Computed values

orthorhombic Ru2PdPtO8 [Immm, no. 71] by GGA-PBEsol (remark: doubtful: the cell and its end members may not have kept one structure) => mixing energy relative to RuPdO4 and RuPtO4 in the Cmmm structure -3.210 meV/atom